Calculations on AsS₄Sb₂ [R3̄m] with rVV10 yield an enthalpy of formation of -0.2 eV/atom. Calculations on K2HgSnS4 [C2] with PBEsol yield an enthalpy of formation of -0.7 eV/atom. With vdW-DF, we obtain for CaIrRh₃Sr [R3m] (remark: doubtful: it includes the strain energy of another functional's geometry) an enthalpy of formation of -0.5 eV/atom. With rev-vdW-DF2, we obtain for CaCu₂O₃ [Cmmm] (remark: doubtful: it includes the strain energy of another functional's geometry) an enthalpy of formation of -1.5 eV/atom. With MS2, we obtain for Lu₂O₆PtZn [C2/m] (remark: doubtful: it includes the strain energy of another functional's geometry) an enthalpy of formation of -2.1 eV/atom. Calculations on Ca₂MnO₂SSeZn [P3m1] with r2SCAN yield an enthalpy of formation of -2.1 eV/atom. Calculations on AgCuSe₂ [P2₁/c] with MACE-MPA-0 (machine-learned potential) yield an enthalpy of formation of -0.1 eV/atom. With HSE06, we obtain for Hf2Mn2N [Cmmm] (remark: doubtful) an enthalpy of formation of -0.6 eV/atom. Calculations on Al₂Au₂SeTe₃ [C2] with HSE06 (remark: doubtful: it includes the strain energy of another functional's geometry) yield an enthalpy of formation of -0.4 eV/atom. Calculations on AsAu₃Cd₂O₆ [C2/m] with PBEsol yield an enthalpy of formation of -0.7 eV/atom. With TPSS, we obtain for 6H-CSi [P6₃mc] (started as P63mc (form 1)) (remark: doubtful: it includes the strain energy of another functional's geometry) an enthalpy of formation of -0.4 eV/atom. Experiment gives it a formation enthalpy of -65.2 kJ/mol, or -0.338 eV/atom (6H, 298 K). Calculations on Cu₂Sc₈V [C2/m] with PBEsol yield an enthalpy of formation of 0.0 eV/atom.